Computed values

- the gas-phase dissociative ionization e⁻ + Mg(iPr)Cl → Mg(iPr)⁺ + Cl + 2 e⁻: r²SCAN-D4//ωB97X-D3(BJ) (remark: not checked against measurements) thermodynamic energy threshold E_thr at 0 K 11.15 eV
- a-AlN, reaction Al-N + NH3 → Al-NH2 + H-N of one molecule with one Al-N bond, at the bond with the lowest transition state found: rev-vdW-DF2 on r²SCAN+rVV10 geometries (remark: barely checked against measurements; a learned potential made the glass; probably about 0.2 eV too low, to judge by coupled cluster on molecules; the search is unsure in glasses with a metal; the molecule may have easier ways to react; the attacked bond doesn't fully break; includes the molecule's move from another atom, where it may react more easily) reaction barrier measured from the molecule's most stable state beside the bond 0.11 eV
- parallel two-layer InSe with the top layer sliding from BccB to CaaC over an AbbA bottom layer, under a vertical pressure of 0.5 GPa, sites lettered from the bottom, anions in capitals: optB86b-vdW (remark: not checked against measurements; sensitive to the choice of valence shells) FK-model line energy of a shear stacking boundary 0.727 eV/nm, tensile domain wall energy γDW from the Frenkel-Kontorova model 1.206 eV/nm, tensile domain wall thickness in the FK model 4.89 nm
- amorphous In-Ga-Zn oxide (In:Ga:Zn = 5:1:6), O atom (bonded to 1 Ga and 3 Zn; 2.72 Å from the defect) at an O vacancy (charge 0; the missing O was bonded to 2 In and 1 Ga; nearest metals Ga at 1.5 Å, In at 1.8 Å, Zn at 3.2 Å, In at 3.3 Å and Zn at 3.4 Å): DFT-r2SCAN (remark: such values missed their lab check; a learned potential made the glass; includes a lasting rearrangement of the glass) ¹⁷O quadrupolar coupling constant C_Q 4.09 MHz, ηQ 0.45